Relaxed structures from a DFT study of Pt(CH2CHCH2)2 adsorbed on Pt(111)

They can include metastable forms and reference structures, such as a clean host or a free molecule. Learned potentials proposed many of the starting structures, and made any amorphous part.

A slab (C6H10Pt77), relaxed in rev-vdW-DF2 with the first 38 atoms held:
93
Lattice="12.1874 0 0 -6.0937 10.5546 0 0 0 25" pbc="T T F"
Pt 0 0 6
Pt 4.811 0.555 6
Pt 9.622 1.111 6
Pt 2.245 1.667 6
Pt 7.056 2.222 6
Pt -0.321 2.777 6
Pt 4.49 3.333 6
Pt 9.301 3.889 6
Pt 1.924 4.444 6
Pt 6.735 5 6
Pt -0.641 5.555 6
Pt 4.169 6.111 6
Pt -3.207 6.666 6
Pt 1.604 7.222 6
Pt 6.414 7.777 6
Pt -0.962 8.333 6
Pt 3.849 8.888 6
Pt -3.528 9.444 6
Pt 1.283 9.999 6
Pt 3.207 0.37 8.283
Pt 8.018 0.926 8.283
Pt 0.641 1.481 8.283
Pt 5.452 2.037 8.283
Pt 10.263 2.592 8.283
Pt 2.886 3.148 8.283
Pt 7.697 3.703 8.283
Pt 0.321 4.259 8.283
Pt 5.132 4.814 8.283
Pt -2.245 5.37 8.283
Pt 2.566 5.925 8.283
Pt 7.377 6.481 8.283
Pt 0 7.036 8.283
Pt 4.811 7.592 8.283
Pt -2.566 8.147 8.283
Pt 2.245 8.703 8.283
Pt -5.132 9.258 8.283
Pt -0.321 9.814 8.283
Pt 4.49 10.369 8.283
Pt 1.606 0.176 10.535
Pt 11.23 1.289 10.529
Pt 3.868 1.843 10.528
Pt 8.659 2.407 10.523
Pt 1.287 2.954 10.531
Pt -1.286 4.078 10.533
Pt 3.531 4.623 10.529
Pt 0.97 5.741 10.529
Pt -1.597 6.853 10.529
Pt -4.179 7.967 10.54
Pt -1.915 9.626 10.536
Pt 6.447 0.721 10.566
Pt 6.104 3.534 10.568
Pt 8.319 5.19 10.568
Pt 5.786 6.285 10.581
Pt 3.223 7.422 10.58
Pt 0.657 8.529 10.561
Pt 5.424 9.064 10.593
Pt 2.901 10.16 10.596
Pt 0.03 0.03 12.83
Pt 4.823 0.562 12.829
Pt 9.644 1.188 12.788
Pt 2.258 1.668 12.827
Pt 7.066 2.232 12.821
Pt -0.302 2.79 12.829
Pt 4.496 3.297 12.83
Pt 9.316 3.914 12.821
Pt 1.906 4.424 12.829
Pt -0.639 5.557 12.834
Pt 4.13 6.018 12.787
Pt -3.165 6.681 12.819
Pt 1.585 7.195 12.819
Pt 6.496 7.807 12.839
Pt -0.951 8.336 12.833
Pt -3.49 9.463 12.838
Pt 6.756 5.008 13.044
Pt 1.285 9.998 12.977
Pt 3.824 8.966 13.091
Pt 4.904 7.348 14.914
C 1.74 9.817 15.004
C 6.895 5.015 15.14
C 3.207 9.595 15.134
H 3.781 10.53 15.206
H 7.513 0.23 15.42
H 7.056 3.948 15.365
H 7.79 5.602 15.389
H 1.137 8.988 15.399
H 4.833 4.822 15.843
C 5.683 5.514 15.822
C 3.689 8.56 16.076
H 2.898 7.894 16.456
C 5.7 6.588 16.75
H 4.304 8.964 16.892
H 6.646 7.093 16.97
H 4.95 6.624 17.543

A slab (C6H10Pt77), relaxed in rev-vdW-DF2 with the first 38 atoms held:
93
Lattice="12.1874 0 0 -6.0937 10.5546 0 0 0 25" pbc="T T F"
Pt 0 0 6
Pt 4.811 0.555 6
Pt 9.622 1.111 6
Pt 2.245 1.667 6
Pt 7.056 2.222 6
Pt -0.321 2.777 6
Pt 4.49 3.333 6
Pt 9.301 3.889 6
Pt 1.924 4.444 6
Pt 6.735 5 6
Pt -0.641 5.555 6
Pt 4.169 6.111 6
Pt -3.207 6.666 6
Pt 1.604 7.222 6
Pt 6.414 7.777 6
Pt -0.962 8.333 6
Pt 3.849 8.888 6
Pt -3.528 9.444 6
Pt 1.283 9.999 6
Pt 3.207 0.37 8.283
Pt 8.018 0.926 8.283
Pt 0.641 1.481 8.283
Pt 5.452 2.037 8.283
Pt 10.263 2.592 8.283
Pt 2.886 3.148 8.283
Pt 7.697 3.703 8.283
Pt 0.321 4.259 8.283
Pt 5.132 4.814 8.283
Pt -2.245 5.37 8.283
Pt 2.566 5.925 8.283
Pt 7.377 6.481 8.283
Pt 0 7.036 8.283
Pt 4.811 7.592 8.283
Pt -2.566 8.147 8.283
Pt 2.245 8.703 8.283
Pt -5.132 9.258 8.283
Pt -0.321 9.814 8.283
Pt 4.49 10.369 8.283
Pt 1.603 0.181 10.534
Pt 11.224 1.292 10.531
Pt 3.853 1.85 10.547
Pt -1.286 4.062 10.533
Pt -1.601 6.838 10.533
Pt -4.171 7.953 10.541
Pt 0.644 8.509 10.527
Pt 5.453 9.062 10.542
Pt -1.92 9.622 10.535
Pt 2.884 10.173 10.533
Pt 6.419 0.754 10.575
Pt 8.639 2.397 10.571
Pt 1.293 2.973 10.572
Pt 6.104 3.504 10.578
Pt 3.521 4.619 10.573
Pt 8.33 5.177 10.551
Pt 0.977 5.715 10.57
Pt 5.775 6.28 10.553
Pt 3.217 7.388 10.553
Pt 4.803 0.512 12.84
Pt 9.625 1.098 12.819
Pt 2.227 1.628 12.832
Pt -0.328 2.762 12.827
Pt 4.46 3.25 12.827
Pt 9.325 3.89 12.822
Pt -0.641 5.552 12.828
Pt 4.152 6.128 12.844
Pt -3.2 6.664 12.835
Pt 1.591 7.23 12.819
Pt 6.424 7.786 12.848
Pt -0.963 8.32 12.831
Pt 3.847 8.894 12.833
Pt -3.531 9.425 12.834
Pt 1.282 9.983 12.827
Pt 6.093 10.546 12.833
Pt 6.776 4.986 12.867
Pt 7.051 2.21 13.023
Pt 1.916 4.427 13.018
Pt 5.152 4.871 14.918
C 7.214 2.273 15.116
C 1.992 4.47 15.108
H 8.271 2.54 15.261
H 7.039 1.225 15.398
H 0.991 4.86 15.361
H 2.102 3.434 15.458
H 2.887 6.437 15.455
C 3.032 5.369 15.649
C 6.335 3.17 15.9
H 7.677 4.861 15.975
C 6.731 4.451 16.343
H 5.519 2.666 16.428
C 3.917 5.014 16.689
H 3.832 4.027 17.154
H 6.406 4.822 17.316
H 4.316 5.806 17.328

A slab (C6H10Pt77), relaxed in rev-vdW-DF2 with the first 38 atoms held:
93
Lattice="12.1874 0 0 -6.0937 10.5546 0 0 0 25" pbc="T T F"
Pt 0 0 6
Pt 4.811 0.555 6
Pt 9.622 1.111 6
Pt 2.245 1.667 6
Pt 7.056 2.222 6
Pt -0.321 2.777 6
Pt 4.49 3.333 6
Pt 9.301 3.889 6
Pt 1.924 4.444 6
Pt 6.735 5 6
Pt -0.641 5.555 6
Pt 4.169 6.111 6
Pt -3.207 6.666 6
Pt 1.604 7.222 6
Pt 6.414 7.777 6
Pt -0.962 8.333 6
Pt 3.849 8.888 6
Pt -3.528 9.444 6
Pt 1.283 9.999 6
Pt 3.207 0.37 8.283
Pt 8.018 0.926 8.283
Pt 0.641 1.481 8.283
Pt 5.452 2.037 8.283
Pt 10.263 2.592 8.283
Pt 2.886 3.148 8.283
Pt 7.697 3.703 8.283
Pt 0.321 4.259 8.283
Pt 5.132 4.814 8.283
Pt -2.245 5.37 8.283
Pt 2.566 5.925 8.283
Pt 7.377 6.481 8.283
Pt 0 7.036 8.283
Pt 4.811 7.592 8.283
Pt -2.566 8.147 8.283
Pt 2.245 8.703 8.283
Pt -5.132 9.258 8.283
Pt -0.321 9.814 8.283
Pt 4.49 10.369 8.283
Pt 8.658 2.398 10.527
Pt 6.098 3.517 10.528
Pt 8.348 5.173 10.534
Pt 5.773 6.301 10.539
Pt -1.595 6.834 10.535
Pt 3.212 7.402 10.539
Pt -4.163 7.954 10.533
Pt 0.639 8.502 10.536
Pt 2.879 10.176 10.53
Pt 1.59 0.175 10.556
Pt 6.392 0.728 10.574
Pt 11.236 1.292 10.566
Pt 3.869 1.84 10.56
Pt 1.281 2.961 10.565
Pt -1.26 4.036 10.58
Pt 3.526 4.618 10.556
Pt 0.971 5.722 10.554
Pt 5.464 9.101 10.583
Pt -1.92 9.642 10.578
Pt 9.584 1.101 12.801
Pt 2.24 1.556 12.755
Pt 7.062 2.23 12.814
Pt 4.53 3.353 12.849
Pt 9.307 3.883 12.831
Pt 6.741 4.996 12.831
Pt -0.641 5.543 12.838
Pt 4.179 6.126 12.842
Pt -3.207 6.649 12.83
Pt 1.6 7.218 12.835
Pt 6.416 7.768 12.834
Pt -0.956 8.309 12.831
Pt 3.842 8.878 12.832
Pt -3.521 9.384 12.835
Pt 1.277 9.985 12.828
Pt 1.913 4.458 12.886
Pt 12.151 0.001 13.015
Pt -0.315 2.753 13.008
Pt 4.82 0.548 13.051
Pt 2.77 3.009 14.874
C -0.105 0.664 15.008
C 4.906 0.705 15.147
C -0.169 2.159 15.052
H -1.17 2.529 15.344
H 11.177 0.178 15.398
H 5.81 1.296 15.351
H -1.035 10.208 15.439
H 0.805 0.247 15.46
C 3.72 1.259 15.84
C 0.906 2.874 15.82
H 2.899 0.551 15.999
H 0.632 3.923 16.012
C 3.772 2.421 16.657
H 4.719 2.965 16.74
H 1.082 2.347 16.775
H 3.101 2.51 17.515

A slab (C6H10Pt77), relaxed in rev-vdW-DF2 with the first 38 atoms held:
93
Lattice="12.1874 0 0 -6.0937 10.5546 0 0 0 25" pbc="T T F"
Pt 0 0 6
Pt 4.811 0.555 6
Pt 9.622 1.111 6
Pt 2.245 1.667 6
Pt 7.056 2.222 6
Pt -0.321 2.777 6
Pt 4.49 3.333 6
Pt 9.301 3.889 6
Pt 1.924 4.444 6
Pt 6.735 5 6
Pt -0.641 5.555 6
Pt 4.169 6.111 6
Pt -3.207 6.666 6
Pt 1.604 7.222 6
Pt 6.414 7.777 6
Pt -0.962 8.333 6
Pt 3.849 8.888 6
Pt -3.528 9.444 6
Pt 1.283 9.999 6
Pt 3.207 0.37 8.283
Pt 8.018 0.926 8.283
Pt 0.641 1.481 8.283
Pt 5.452 2.037 8.283
Pt 10.263 2.592 8.283
Pt 2.886 3.148 8.283
Pt 7.697 3.703 8.283
Pt 0.321 4.259 8.283
Pt 5.132 4.814 8.283
Pt -2.245 5.37 8.283
Pt 2.566 5.925 8.283
Pt 7.377 6.481 8.283
Pt 0 7.036 8.283
Pt 4.811 7.592 8.283
Pt -2.566 8.147 8.283
Pt 2.245 8.703 8.283
Pt -5.132 9.258 8.283
Pt -0.321 9.814 8.283
Pt 4.49 10.369 8.283
Pt 1.597 0.191 10.533
Pt 6.404 0.736 10.522
Pt 11.217 1.295 10.537
Pt 8.649 2.408 10.531
Pt 1.274 2.97 10.533
Pt -1.282 4.078 10.535
Pt 8.332 5.183 10.528
Pt 5.756 6.305 10.532
Pt -1.605 6.848 10.529
Pt -4.181 7.965 10.537
Pt 5.433 9.069 10.541
Pt -1.931 9.636 10.523
Pt 2.884 10.175 10.538
Pt 3.843 1.879 10.574
Pt 6.066 3.522 10.564
Pt 3.535 4.619 10.586
Pt 0.98 5.764 10.598
Pt 3.177 7.391 10.623
Pt 0.658 8.488 10.589
Pt 12.166 0.003 12.832
Pt 4.791 0.565 12.822
Pt 9.615 1.128 12.833
Pt 2.219 1.647 12.84
Pt 7.053 2.247 12.811
Pt -0.354 2.778 12.832
Pt 9.288 3.899 12.831
Pt 1.874 4.375 12.816
Pt 6.764 5.019 12.812
Pt -0.669 5.561 12.827
Pt 4.245 6.083 12.847
Pt -3.219 6.681 12.83
Pt 6.406 7.788 12.834
Pt -1.043 8.368 12.791
Pt 3.837 8.904 12.849
Pt -3.568 9.464 12.832
Pt 1.265 10.069 12.795
Pt 4.485 3.32 13.052
Pt 1.502 7.333 13.198
Pt 2.766 5.795 14.942
C 4.762 3.316 15.132
H -0.192 7.889 15.137
C 0.912 7.927 15.176
H 5.779 3.71 15.27
H 1.257 8.959 15.309
H 4.725 2.244 15.377
H 0.211 5.294 15.701
C 3.771 4.068 15.928
C 1.478 7.003 16.177
H 2.921 3.482 16.293
C 1.055 5.659 16.294
H 5.059 5.748 16.409
C 4.073 5.299 16.566
H 2.087 7.443 16.974
H 1.287 5.092 17.199
H 3.584 5.559 17.509
